DFT results

Calculations on Mn at the coincidence interface of Ir(111) with Ti(0001) (one solute atom per 1.02 nm², matched at 16:13 surface cells, rotated by 13.9°, Ti strained by 2.7% and 2.7%) with GGA-PBEsol (remark: the same calculation in r2SCAN missed its lab check; an idealized interface, with no sites tried inside the Ti; the interface's composition is only metastable; a lower structure may exist; the conductor would break within itself first) yield an effect of solute on work of separation, per solute atom, Rice-Wang (positive = cohesion-enhancing, negative = embrittling), Ti-side fracture surface carrying the solute of 1.53 eV.
With ωB97M-V with measured sublimation enthalpies and rev-vdW-DF2's formation energy of the solid, we obtain for the reaction Ni(dmap)2(g) + 4 SiH3Cl(g) → NiSi2(s) + Hdmap(g) + CH3N(CH3)CH2C(CH3)O(g) + 2 SiH2Cl2(g) + 4 H2(g) (Hdmap: 1-dimethylamino-2-propanol, dmap: 1-dimethylamino-2-propoxide) (remark: this method missed its lab check) a reaction enthalpy at 298 K of -1.60 eV.
With r2SCAN on HSE06 geometries, we obtain for a substitutional zirconium impurity at the aluminum site paired with a substitutional zirconium impurity at the aluminum site in wurtzite aluminium nitride (P6₃mc, No. 186) (charge -1, spin 1/2, about Cs symmetry, nucleus: Zr with 5 N at 2.10 to 2.79 Å, part of the defect, 2.79 Å from the atom with the most spin) (remark: hardly checked against measurements for such a metal; the orbital term is left out, and may be large; the isotropic part lacks core polarization; in a test radical the isotropic part was over 25% off the all-electron value) a ⁹¹Zr anisotropic hyperfine coupling constant b (A∥ = a + 2b) of -13.5 MHz.
With r²SCAN, we obtain for silver diffusion by exchange with a vacancy in Ta₂AlC (P6₃/mmc, No. 194) (substitutional on the Al site, paired with V_Al) a local magnetic moment on Ag in the most stable configuration of 0 Bohr magnetons, a ground-state relaxation volume of 2.8 Å^3, a minimum Ag-Ta distance in the ground state of 2.88 Å and a minimum Ag-Al distance in the ground state of 3.00 Å.
Calculations on a Ga atom (bonded to 3 N at 1.86 to 1.87 Å; 2.4 Å from the defect's centre; 3.4 Å into the GaN from the interface at the Ga face (0001) of GaN) at an N vacancy (charge +3; 4.2 Å into the GaN from the interface at the Ga face (0001) of GaN) in a stack of pseudomorphic Al0.25Ga0.75N on GaN(0001) with HSE (remark: one small model of the interface; the alloy is an ordered stand-in) yield a ground-state IAO charge of Ga of 0.89 e.
With HSE, we obtain for an O vacancy near the interface of orthorhombic HfO2(100) on amorphous Al2O3 (1.0 Å into the amorphous Al2O3 from interface 2, at a site bonded to 2 Al + 1 Hf) (remark: one site in one model; a lower structure may be missing; this method missed its lab check) a U_eff (q = +1) of 0.37 eV.
Calculations on Nb in place of one Si atom in the top plane of the Si-terminated ZrSi2(021) surface (axes c < a < b) with RPBE on rescaled rev-vdW-DF2 geometries (remark: the same calculation in rev-vdW-DF2 missed its lab check on pure metals) yield an E_sub (Nb replacing Si, solid Nb and Si as references) of 2.28 eV and an E_segr from a like site at 5.6 Å depth to this site (negative if exothermic) of 0.67 eV.
Calculations on a surface Co atom (bonded to 9 Co, and to B and Cl of the adsorbate; 0.1 Å above the adsorbate-free surface's top heavy atom; one of 3 alike) beside intact adsorbed BCl3 on pristine Co(0001) (θ = 1.19 nm⁻²) with PBEsol ΔSCF on r2SCAN+rVV10 geometries (remark: its lab check passed, but had no case like this; at best metastable, as a reacted form is lower; about the mean of a spin-split line) yield a Co 2p3/2 chemical shift referenced to the substrate's own Co 2p3/2 line of -0.11 eV.